DFT results

[ωB97M-V/SMD//B3LYP-D4 with no outer waters] aqueous [MoO(C6H5O7)(H2O)2], distorted octahedral, doublet, ligand bound by 1 alcohol O and 2 carboxyl O, protonated at carboxyl O; ligand, in any protonation state: citrate: HOMO energy = -9.317 eV, E_LUMO (possibly a diffuse state) = -0.744 eV, ΔE_solv (continuum model) = -240.9 kJ mol⁻¹, dipole magnitude = 14.69 D
[ωB97M-V/SMD//B3LYP-D4 with no outer waters] aqueous [Sc(C6H5O7)(OH)(H2O)3]⁻, distorted capped trigonal prismatic, singlet, ligand bound by 1 alcohol OH and 2 carboxyl O, protonated at coordinated alcohol O; ligand, in any protonation state: citrate: HOMO energy = -9.684 eV, E_LUMO (possibly a diffuse state) = 0.590 eV, ΔE_solv (continuum model) = -422.0 kJ mol⁻¹, electric dipole moment with respect to the center of mass = 20.53 D
[ωB97M-V/SMD//B3LYP-D4 with no outer waters] aqueous species TaO(C7H4O3)(OH)2(H2O)⁻, distorted octahedral, singlet, ligand bound by 1 carboxyl O and 1 phenolic O; ligand, in any protonation state: salicylate: HOMO energy = -8.398 eV, E_LUMO (possibly a diffuse state) = 0.735 eV, ΔE_solv (continuum model) = -336.8 kJ mol⁻¹, electric dipole moment with respect to the center of mass = 15.75 D
[ωB97M-V/SMD//B3LYP-D4 with no outer waters] aqueous [Fe(C7H5O2)(H2O)5]²⁺, octahedral, sextet, ligand bound by 1 carboxyl O; ligand, in any protonation state: benzoate: HOMO energy = -9.664 eV, E_LUMO (possibly a diffuse state) = -2.158 eV, ΔE_solv (continuum model) = -923.5 kJ mol⁻¹, electric dipole moment with respect to the center of mass = 24.90 D
[ωB97M-V/SMD//B3LYP-D4 with no outer waters] [Fe(C2O4)2(H2O)2]2− in water, octahedral, quintet, ligand bound by 4 carboxyl O; ligand, in any protonation state: oxalate: HOMO energy = -7.894 eV, E_LUMO (possibly a diffuse state) = 0.768 eV, ΔE_solv (continuum model) = -886.4 kJ mol⁻¹, electric dipole moment with respect to the center of mass = 19.27 D
[ωB97M-V/SMD//B3LYP-D4 with no outer waters] [Ba(H3SiO4)(H2O)8]⁺ in aqueous solution, capped square antiprismatic, singlet, ligand bound by 1 OH, protonated at O ×2 and coordinated O; ligand, in any protonation state: silicate: HOMO energy = -10.348 eV, E_LUMO (possibly a diffuse state) = 0.244 eV, ΔE_solv (continuum model) = -381.2 kJ mol⁻¹, electric dipole moment with respect to the center of mass = 20.45 D
[ωB97M-V/SMD//B3LYP-D4 with no outer waters] [Cu(C5H8NO2)(H2O)4]⁺ in aqueous solution, octahedral, doublet, ligand bound by 1 amine N and 1 carboxyl O; ligand, in any protonation state: L-prolinate: HOMO energy = -9.736 eV, E_LUMO (possibly a diffuse state) = -0.409 eV, ΔE_solv (continuum model) = -370.0 kJ mol⁻¹, electric dipole moment with respect to the center of mass = 14.59 D
[ωB97M-V/SMD//B3LYP-D4 with no outer waters] aqueous [V(C2H6O7P2)(H2O)4]⁺, octahedral, triplet, ligand bound by 2 phosphoryl O, protonated at alcohol O and phosphoryl O ×2; ligand, in any protonation state: 1-hydroxyethane-1,1-diphosphonate: HOMO energy = -10.070 eV, E_LUMO (possibly a diffuse state) = -0.700 eV, ΔE_solv (continuum model) = -437.4 kJ mol⁻¹, electric dipole moment with respect to the center of mass = 21.41 D
[ωB97M-V/SMD//B3LYP-D4 with no outer waters] aqueous [Cr(C4H5O6)(H2O)4]²⁺ ion, octahedral, quartet, ligand bound by 1 alcohol OH and 1 carboxyl O, protonated at alcohol O, carboxyl O and coordinated alcohol O; ligand, in any protonation state: L-tartrate: HOMO energy = -10.751 eV, E_LUMO (possibly a diffuse state) = -0.247 eV, ΔE_solv (continuum model) = -998.8 kJ mol⁻¹, electric dipole moment with respect to the center of mass = 22.15 D
[ωB97M-V/SMD//B3LYP-D4 with no outer waters] aqueous [Fe(C3H4N2)2(OH)(H2O)3]²⁺, octahedral, sextet, ligand bound by 2 ring N, protonated at ring N ×2; ligand, in any protonation state: pyrazole: HOMO energy = -9.904 eV, E_LUMO (possibly a diffuse state) = -1.563 eV, ΔE_solv (continuum model) = -773.1 kJ mol⁻¹, electric dipole moment with respect to the center of mass = 8.88 D
[ωB97M-V/SMD//B3LYP-D4 with no outer waters] aqueous [Ce(C6H15NO3)(H2O)5]³⁺, capped square antiprismatic, doublet, ligand bound by 3 alcohol OH and 1 amine N, protonated at coordinated alcohol O ×3; ligand, in any protonation state: triethanolamine: HOMO energy = -9.218 eV, E_LUMO (possibly a diffuse state) = 0.262 eV, ΔE_solv (continuum model) = -1650.2 kJ mol⁻¹, electric dipole moment with respect to the center of mass = 6.59 D
[ωB97M-V/SMD//B3LYP-D4 with no outer waters] aqueous [Co(C2H8N2)(OH)(H2O)3]²⁺ ion, octahedral, singlet, ligand bound by 2 amine N; ligand, in any protonation state: ethylenediamine: HOMO energy = -10.449 eV, E_LUMO (possibly a diffuse state) = 0.015 eV, ΔE_solv (continuum model) = -911.9 kJ mol⁻¹, electric dipole moment with respect to the center of mass = 6.38 D
[ωB97M-V/SMD//B3LYP-D4 with no outer waters] aqueous species Cr(C10H12N2O8)⁻, distorted octahedral, quartet, ligand bound by 2 amine N and 4 carboxyl O; ligand, in any protonation state: ethylenediaminetetraacetate: HOMO energy = -9.819 eV, E_LUMO (possibly a diffuse state) = 0.844 eV, ΔE_solv (continuum model) = -329.6 kJ mol⁻¹, electric dipole moment with respect to the center of mass = 19.99 D
[ωB97M-V/SMD//B3LYP-D4 with no outer waters] aqueous [Ce(SO4)(H2O)7]²⁺ ion, tricapped trigonal prismatic, singlet, ligand bound by 2 sulfuryl O; ligand, in any protonation state: sulfate: HOMO energy = -10.841 eV, E_LUMO (possibly a diffuse state) = -2.971 eV, ΔE_solv (continuum model) = -1174.5 kJ mol⁻¹, electric dipole moment with respect to the center of mass = 32.45 D
[ωB97M-V/SMD//B3LYP-D4 with no outer waters] [Ru(C3H3O4)(H2O)4]⁺ in aqueous solution, octahedral, singlet, ligand bound by 2 carboxyl O, protonated at carboxyl O; ligand, in any protonation state: malonate: HOMO energy = -8.033 eV, E_LUMO (possibly a diffuse state) = 0.474 eV, ΔE_solv (continuum model) = -403.5 kJ mol⁻¹, electric dipole moment with respect to the center of mass = 16.61 D
[ωB97M-V/SMD//B3LYP-D4 with no outer waters] [Ti(H2PO4)(OH)(H2O)4]⁺ in aqueous solution, octahedral, doublet, ligand bound by 1 phosphoryl O, protonated at phosphoryl O ×2; ligand, in any protonation state: phosphate: HOMO energy = -8.441 eV, E_LUMO (possibly a diffuse state) = 0.431 eV, ΔE_solv (continuum model) = -412.0 kJ mol⁻¹, electric dipole moment with respect to the center of mass = 17.78 D